First-principles data

monoclinic hafnium oxide (space group P21/c, No. 14), (Si_Hf–V_O) defect complex, charge -1, spin 1/2, on the O site with 3 Hf at a mean 2.08 Å, about C1 symmetry, nucleus: O with 1 Si at 1.70 Å and 2 Hf at 2.08 to 2.19 Å, 1.7 Å from the atom with the most spin by r2SCAN on HSE06 geometries (remark: in a test radical the isotropic part was over 25% off the all-electron value) => isotropic hyperfine parameter a for ¹⁷O -32.9 MHz, anisotropic ¹⁷O hyperfine coupling constant b (A∥ = a + 2b) -6.35 MHz